Simulation summary

Ba1 O5 Y2 Zn1 [Pnma, orthorhombic], electron transport by r2SCAN with spin–orbit coupling → Seebeck coefficient S at T = 600 K and doping concentration 1e+18 cm⁻³ -648 uV/K, Seebeck coefficient S at T = 600 K and doping concentration 1e+19 cm⁻³ -450 uV/K, Seebeck coefficient S at T = 600 K and doping concentration 1e+20 cm⁻³ -256 uV/K, Seebeck coefficient S at T = 600 K and doping concentration 1e+21 cm⁻³ -79 uV/K